| crystal | space group | case | theory | result |
|---|---|---|---|---|
| orthorhombic Y<sub>2</sub>SSe<sub>2</sub> | No. 71 | - | PET-OMat-S (machine-learned potential) | G<sub>VRH</sub> 23.34 GPa; E<sub>Hill</sub> 59.45 GPa; ν<sub>H</sub> 0.274; longitudinal wave speed c<sub>L</sub> in a polycrystal 4.154 km s⁻¹; transverse acoustic velocity v<sub>T</sub> in polycrystalline form 2.319 km s⁻¹; Debye temperature from elastic constants 252.7 K |
| hexagonal MgCo<sub>6</sub>P<sub>4</sub> | No. 187 | point defect As<sub>P</sub> (9-fold site), on 1 of 12 sublattice sites | BEEF-vdW | substitution energy 1.39 eV |
| tetragonal Ca<sub>2</sub>Pd<sub>3</sub>GaGe<sub>4</sub> | No. 115 | - | r2SCAN | unit-cell parameter a 4.170 Å; unit cell dimension c 10.85 Å |
| tetragonal IrAl<sub>5</sub> | No. 140 | point defect Ir<sub>i</sub><sup>×</sup>, supercell of 48 atoms, under aluminum-rich conditions | PBEsol | defect formation energy 1.37 eV |
| rhombohedral ordered In<sub>0.5</sub>Ga<sub>0.5</sub>P | No. 166 | (11-20) surface plane, 8.0 Å thick | r2SCAN | conduction band minimum below the vacuum level 4.02 eV |
| tetragonal AgCuInGaSe<sub>4</sub> | No. 82 | point defect Cd<sub>Cu</sub>, on 1 of 4 sublattice sites | r2SCAN | substitution energy 0.23 eV |
| monoclinic ZnPVO<sub>5</sub> | No. 15 | - | SCAN+rVV10 | largest local magnetic moment (spin contribution) 1.871 μB |
| monoclinic RbAgS<sub>3</sub> | No. 15 | (001) surface plane, 10.5 Å thick | PBEsol | surface energy γ 0.14 J/m2 |